Simulation summary

[hybrid DFT (HSE06)] cubic BN, arsenic interstitial, charge -1 (remark: from a small supercell, whose images affect the defect strongly): As-B bond length (2 nearest B atoms) = 1.83 Å, harmonic arsenic–boron stretch constant for the 2 closest boron atoms = 26.3 eV/Å², interatomic distance r(As–B) to the 3rd closest B atom = 1.84 Å, As–B stretching force constant for the 3rd nearest B atom = 24.0 eV/Å², As–B distance (4th nearest B atom) = 1.85 Å, As–B stretching force constant for the 4th nearest B atom = 23.7 eV/Å²
[hybrid DFT (HSE06)] zinc-blende BP [F-43m], substitutional arsenic on the phosphorus site, neutral: As-B bond length (4 nearest B atoms) = 2.03 Å, harmonic arsenic–boron stretch constant for the 4 closest boron atoms = 10.4 eV/Å²